First-principles data

We ran DFT-HSE06 on the H_{i}–Ga_{Al} center in theta-Al2O3 (C2/m) (charge 0, spin 1/2, on the Al site with 4 O at a mean 1.77 Å, about C1 symmetry, nucleus: O with 2 Al at 1.75 to 1.82 Å and 1 Ga at 1.83 Å, 2.52 Å from the atom with the most spin) (remark: this charge is never the stable one) and found that its ¹⁷O principal hyperfine coupling constant (smallest in magnitude) is -32.2 MHz, its intermediate-magnitude principal value of the ¹⁷O hyperfine tensor is -32.3 MHz, its principal component of A(¹⁷O) with the largest absolute value is -56.5 MHz and its core-polarization contribution to the ¹⁷O isotropic hyperfine coupling constant is 5.85 MHz.
We ran DFT-HSE06 on the Ti_{Hf}–Lu_{Hf} center in m-HfO2 (charge +2, spin 3/2, about C1 symmetry, nucleus: O with 2 Hf at 2.12 to 2.23 Å and 1 Lu at 2.29 Å, 5.08 Å from the atom with the most spin) and found that its ¹⁷O principal hyperfine coupling constant (smallest in magnitude) is 24.1 MHz, its intermediate-magnitude principal value of the ¹⁷O hyperfine tensor is 24.8 MHz, its principal component of A(¹⁷O) with the largest absolute value is -94.9 MHz and its core-polarization contribution to the ¹⁷O isotropic hyperfine coupling constant is 33.9 MHz.
We ran DFT-HSE06 on the N_{O}–Ga_{Mg} center in MgO (charge -1, spin 1/2, about C4v symmetry, nucleus: O with 6 Mg at 2.08 to 2.14 Å, 4.91 Å from the atom with the most spin, mean of 4 alike) (remark: this charge is never the stable one) and found that its ¹⁷O principal hyperfine coupling constant (smallest in magnitude) is -5.84 MHz, its intermediate-magnitude principal value of the ¹⁷O hyperfine tensor is -5.88 MHz, its principal component of A(¹⁷O) with the largest absolute value is -6.61 MHz and its core-polarization contribution to the ¹⁷O isotropic hyperfine coupling constant is -0.01 MHz.
We ran DFT-HSE06 on a K_{i} center in alpha-quartz SiO2 (P3221) (charge 0, spin 1/2, about C1 symmetry, nucleus: O with 2 Si at 1.60 to 1.61 Å, 3.59 Å from the atom with the most spin, mean of 2 alike) (remark: this charge is never the stable one) and found that its ¹⁷O principal hyperfine coupling constant (smallest in magnitude) is -13.1 MHz, its intermediate-magnitude principal value of the ¹⁷O hyperfine tensor is -13.2 MHz, its principal component of A(¹⁷O) with the largest absolute value is -16.9 MHz and its core-polarization contribution to the ¹⁷O isotropic hyperfine coupling constant is 0.55 MHz.